the Bethe-Salpeter equation for an X-ray absorption spectrum (on r²SCAN's bands) predicts that NOF3 (P63mc) has a F K-edge XANES first-peak cross section (BSE) of 4.460 Mb.